[rev-vdW-DF2] α-quartz SiO2(10-10) slab with vicinal silanols at 7.6 per nm², band of the bend of OH bonded to Si (mixed with the Si-O stretch of OH bonded to Si; the higher in wavenumber of 2 such; one mode per cell) at the reacting site after the step O-H* + HfCl4 → O-HfCl3* + HCl, computational cell 1.3 nm² in area (remark: not checked against measurements; the product may have lower forms): infrared intensity (per cell, field normal to the surface) = 14 km/mol